First-principles data

With r2SCAN, we obtain for the Al_In–Si_In complex in c-diindium trioxide (charge state +1, on the In site with 6 O neighbors at 2.18 Å and the In site with 6 O neighbors at 2.13–2.23 Å) a q_Bader(O) for one atom 3.6 Å from the defect center (higher of 2 distinct values at this distance) of -1.27 e, an atoms-in-molecules (AIM) charge of one indium atom 4.1 Å from the defect's center of 1.94 e, a q_Bader(In) averaged over 2 atoms 4.4 Å from the defect center of 1.92 e, an atoms-in-molecules (AIM) charge of one oxygen atom 4.5 Å from the defect's center of -1.27 e, an atoms-in-molecules (AIM) charge of one indium atom 4.9 Å from the defect's center of 1.91 e and an atoms-in-molecules (AIM) charge of one indium atom 5.1 Å from the defect's center of 1.93 e.
Calculations on the reaction MoCl5 → MoCl4* + Cl* at a full inhibitor layer of C6H6 (bound by C6H6 → C6H5* + ½ H2; 2.6 per nm²) on Mo(110) (clean surface) (1.54 nm² surface unit cell) with optB88-vdW//r2SCAN+rVV10 (remark: not checked against measurements; other bonds change too; the inhibitors move aside, over an unknown barrier) yield a ΔE_rxn (separated reactants → adsorbed products) of -3.14 eV.
With transition-state theory on ωB97M(2)//PBE0-D3(BJ), we obtain for the gas-phase reaction Mo(OiPr)4 → MoH(OiPr)3 + Me2CO (remark: not checked against measurements; a ground state's spin is unsure) a log10[k∞(200 °C)/s⁻¹] of -0.1, a log10[k∞(300 °C)/s⁻¹] of 2.2 and a log10[k∞(400 °C)/s⁻¹] of 3.9.
Calculations on tricarbonyl(trimethylenemethane)ruthenium adsorbed on a full inhibitor layer of (dimethylamino)trimethylsilane (bound by SiMe3(NMe2) + H* → SiC3H9* + C2H7N; 2.7 per nm²) on amorphous MoO3 with 4.1 OH per nm² (a model of molybdenum's native oxide) (1.46 nm² cell) with r2SCAN+rVV10 (remark: not checked against measurements; one patch of a glass that a learned potential made) yield a non-dissociative adsorption energy (negative if bound) of -0.51 eV.
With r2SCAN, we obtain for copper atom replacing iridium at the Σ3 [1-10](112) symmetric tilt grain boundary in IrAl of CsCl type (one Ir atom replaced by solute per 0.88 nm² of GB, 1.4 Å from the boundary plane) (remark: not checked against measurements) an energy change on moving the solute from a substitutional site in bulk IrAl to the segregation site of -0.54 eV.
With optB88-vdW//r2SCAN+rVV10, we obtain for the reaction [C4H9S]* + Mo(C6H6)2 → [C4H9S]Mo(C6H6)* + C6H6 at a full inhibitor layer of butanethiol (bound by BuSH → C4H9S* + ½ H2; 5.6 per nm²) on clean TiN(100) surface (1.78 nm² surface unit cell) (remark: not checked against measurements; a structure isn't fully relaxed; from a constrained structure, not a true saddle; its electronic state is in doubt; the reference layer relaxed to a lower form) a transition-state level, with the zero of energy at the separated reactants of 5.32 eV.
With r2SCAN-D4//ωB97X-D3(BJ), we obtain for the gas-phase ion-pair process e⁻ + SiH3(SH) → SiH3⁺ + SH⁻ + e⁻ (remark: not checked against measurements) a 0 K thermochemical limit for the reaction of 9.69 eV.
With transition-state theory on r2SCAN+rVV10, we obtain for the reaction Zn(CH3)2(g) + H* → ZnCH3* + CH4(g) (exchange with a surface group; the molecule's C atom bonds to the surface group's H atom, and the rest of the molecule stays on the surface) at a surface P atom on GaP(001) 2×2 surface under H coverage (each dimer carrying one hydrogen atom, supercell area 1.18 nm²) (remark: not checked against measurements) a lg(r/s⁻¹) per free surface site, gas → TS, 1 Torr, 400 °C of -1.4, a lg(r/s⁻¹) per free surface site, gas → TS, 1 Torr, 550 °C of -0.8, a lg(r/s⁻¹) per free surface site, gas → TS, 1 Torr, 700 °C of -0.3, a log10(k/s⁻¹) from the adsorbed state at 400 °C of 5.9, a log10(k/s⁻¹) from the adsorbed state at 550 °C of 7.1 and a log10(k/s⁻¹) from the adsorbed state at 700 °C of 7.9.
With scalar-relativistic Hartree-Fock, we obtain for the zinc–strontium neutral-atom pair in isolation (lowest-lying state found, unrestricted orbitals) (remark: unlike r2SCAN's) a 2M_S at R = 2.8 Å of 2.
With harmonic transition-state theory on r2SCAN+rVV10//rev-vdW-DF2, we obtain for the reaction SiHBr* → SiH* + Br* on Mo/Si-terminated tetragonal MoSi2(110) (remark: the same calculation in rev-vdW-DF2 missed its lab check on barriers) a log10 of the forward rate coefficient in s⁻¹ at 200 °C of 9.0, a log10 of the forward rate coefficient in s⁻¹ at 300 °C of 9.7, a log10 of the forward rate coefficient in s⁻¹ at 400 °C of 10.2 and a log10(k_rev/s⁻¹) at 300 °C, per site at unit coverages of 5.7.
Calculations on an O atom (neighbours Ga at 1.91 Å (which has 4 O), In at 2.21 Å (4 O), In at 2.33 Å (6 O), In at 2.42 Å (6 O); 1.95 Å from the defect) at an O vacancy (charge +2; the missing O was bonded to 3 In and 1 Zn; nearest metals In at 2.2 Å, Zn at 2.3 Å, In at 2.4 Å, In at 2.6 Å and Ga at 3.1 Å) in amorphous form of InGaZnO4 with HSE06 ΔSCF on r2SCAN geometries (remark: not checked against measurements; a learned potential made the glass; without the cell's charged background, about 0.2 eV higher per unit of positive charge) yield a ΔBE(O 1s) relative to the O mean in the defect-free film of 0.79 eV.
With ωB97M-V/SMD//B3LYP-D4, we obtain for the aqueous cleavage of the Si-N bond of Si(NH2)2(OH)-NH2 (a cluster model of silicon nitride) by water (3 further explicit waters, in pure water, an alternative to the lowest path found, associative path) (remark: this method missed its lab check; ωB97M-V's Si-N barriers are far below those from measured etch rates) a Δ‡G at 25 °C (greatest increase from the reactants or any preceding local minimum) of 62.3 kJ/mol.
Calculations on a wurtzite ZnO (0001) slab model (space group P63mc, 4 cation layers, no substrate) (bare, faces named by its polarization as cut) with r2SCAN on r2SCAN+rVV10 geometries (remark: not checked against measurements; the film left that phase as it relaxed, and what it became depends on the search) yield a surface excess energy per unit area relative to the parent crystal, averaged over both sides of 1.263 J m-2, an energy referenced to the bulk hexagonal wurtzite (P63mc) crystal of 356.2 meV per cation and a vacuum level difference between the polar faces (positive minus negative) of 0.00 eV.
With PBE0-D3(BJ)/SMD//B3LYP-D4 with 12 explicit outer waters, we obtain for the binding of C4H2O4²⁻ to [Al(H2O)6]³⁺ in water to give [Al(C4H2O4)(H2O)4]⁺ and 2 H2O (ligand, in any protonation state: maleate) (remark: the same calculation in ωB97M-V/SMD missed its lab check; the method's mean absolute error on like measurements is 2.2 log units) a log K for binding at 25 °C of 7.3.
With RPBE + harmonic transition-state theory on rescaled r2SCAN geometries and vibrations, we obtain for Cl hopping between interstitial positions in tantalum(III) nitride (P-62m) (at rest Cl takes a site of N and pushes that atom out, in the slowest direction, nearly isotropic) (remark: not checked against measurements; the small cell strains the interstitial, raising its energy; the small cell strains the saddle, raising its energy; one saddle of the network is mostly a move of host atoms, with an assumed prefactor; a lower path may have been missed; most of the impurity would be trapped at vacancies, so a measured diffusivity would be lower) a log10 diffusivity (m²/s, T = 100 °C) of -56.3, a log10 diffusivity (m²/s, T = 400 °C) of -34.0, a log10 diffusivity (m²/s, T = 800 °C) of -23.6, an Arrhenius activation energy E_a of diffusion at 400 °C of 3.71 eV and a log10 D_0 (D_0 in m²/s, T = 400 °C) of -6.2.
Calculations on aluminium (Fm-3m) (shear plane (111), shear direction [1-10], remaining stresses zero) with r2SCAN yield a ρv² of the slowest elastic wave under 10.5% shear strain of 17.0 GPa and a ρv² of the slowest elastic wave under 14% shear strain of 9.4 GPa.
Calculations on Si on Al's site next to a vacancy of Al in θ-Al2O3 (C2/m) (in its lowest form at each charge) with HSE06 (remark: not checked against measurements) yield a ΔE_f (q = -2, E_F = E_VBM) at a hydrostatic volume change ΔV/V_0 = -1.5% of -57 meV, a ΔE_f (q = -2, E_F = E_VBM) at a hydrostatic volume change ΔV/V_0 = +1.5% of 42 meV, a ΔE_form (-2% biaxial strain, (001) plane, q = -2, E_F at VBM) of -388 meV, a ΔE_form (+2% biaxial strain, (001) plane, q = -2, E_F at VBM) of 240 meV, a change in defect formation energy at -1% strain under uniaxial stress along [100], charge state -2, Fermi level at the VBM of 79 meV and a change in defect formation energy at +1% strain under uniaxial stress along [100], charge state -2, Fermi level at the VBM of -91 meV.
Calculations on layered hexagonal (held flat) AlN with Lu on 50% of the cation sites (stress-free, one quasi-random Al24Lu24N48 cell) with r2SCAN (remark: not checked against measurements) yield an energy relative to the wurtzite-type (B4) structure of 116.5 meV per formula unit.
Calculations on interstitial H near the SiO2/Si(001) interface (7.1 Å into the Si from interface 1, bonded to 2 Si at charge +1, bonded to 1 Si at charge -1) with HSE06 (remark: one site in one model; a metastable level; its depth differs with its charge; this method missed its lab check) yield a 0/-1 trap level above the silicon valence band edge of 0.67 eV, a trap depth below the Si conduction band, 0/-1 transition of 0.46 eV, a thermodynamic transition level ε(0/-1) relative to the valence band maximum of amorphous SiO2 of 4.28 eV and a (0/-1) charge transition level below the CBM of amorphous SiO2 of 3.19 eV.
With PBE0-D3(BJ)/SMD//B3LYP-D4 with no outer waters, we obtain for the aqueous conversion of [Ta(C4H3O6)(OH)3]⁻ (distorted octahedral, singlet, ligand bound by 1 alcohol O and 2 carboxyl O, protonated at alcohol O) to [Ta(C4H3O6)(OH)3(H2O)]⁻ (octahedral, singlet, ligand bound by 1 alcohol O and 1 carboxyl O, protonated at alcohol O) (balanced by liquid water; ligand, in any protonation state: L-tartrate) (remark: not checked against measurements) a standard Gibbs energy change at 25 °C of 17.6 kJ/mol.
With optB88-vdW//rev-vdW-DF2, we obtain for the elementary step TaBr3* + * → TaBr2* + Br* on Al3Ta(110) with Al termination (remark: the same calculation in rev-vdW-DF2 missed its lab check) an activation energy from the adsorbed reactant of 0.28 eV.
With rev-vdW-DF2//r2SCAN+rVV10, we obtain for the reaction Mg(CF3COO)* + Cl* → Mg vacancy + MgCl(CF3COO)(g) at a top Mg atom (originally bonded to 5 Cl) on (10-14) MgCl2 (surface unit cell of 1.56 nm²) (remark: not checked against measurements) a desorption energy (E_des) of the etch product of 2.95 eV.
Calculations on the etch step (*Si)SiCl3 + HCl(g) → *SiH + SiCl4(g) (HCl breaking the last Si-Si back bond) on Si(111) with a full layer of H, one on each top Si atom (surface unit cell of 1.15 nm²) with rev-vdW-DF2//r2SCAN+rVV10 (remark: not checked against measurements) yield an adsorption energy E_ads prior to reaction, with negative values for exothermic adsorption of -0.19 eV, an energy of the separated products relative to the separated reactants of -0.39 eV, an energy of the adsorbed products relative to the separated reactants, before desorption of -0.58 eV and a desorption energy of the gaseous reaction product of 0.20 eV.
With LAK + Boltzmann transport with a constant relaxation time, we obtain for TaNi2 (I4/mmm) (r²SCAN geometry) (remark: the same calculation in r2SCAN missed its lab check on Hall coefficients for a constant mean free path; the lattice has imaginary phonons at 295 K in one or more functionals) an ordinary Hall effect (OHE) coefficient in a weak a-axis magnetic field at 295 K (negative for electrons) of 2.65 ×10⁻¹⁰ m³/C, a low-field ordinary Hall coefficient R_H at 295 K for B ∥ c of 2.10 ×10⁻¹⁰ m³/C and a direction-averaged ordinary low-field Hall coefficient R_H at 295 K (negative for electrons) of 2.47 ×10⁻¹⁰ m³/C.